We ran ωB97M-V/SMD//B3LYP-D4 on the first saddle point along the W–O bond-breaking path for WO₂(OH)-OWO₂OH (WO₃ cluster model) + HF + H₃O⁺ in water (3 further explicit waters, etchant at 1 mol/L, its parts already together, a path on which the metal first binds the new group; at this point: W-F forms and H transfer) and found that its W–O(leaving group) Wiberg bond index is 1.03.

We ran ωB97M-V/SMD//B3LYP-D4 on the intermediate in the aqueous cleavage of the W-O bond of WO2(OH)-OWO2OH (a cluster model of WO3) by HO2⁻ (keeping its O-O bond) (3 further explicit waters, etchant at 1 mol/L, a path on which the metal first binds the new group; at this point: with the bond whole and a new group other than water on the metal) and found that its W–O(leaving group) Wiberg bond index is 0.71, its IAO net charge q(W) of the central atom is 2.06 e and its IAO partial charge of the leaving oxygen atom is -0.84 e.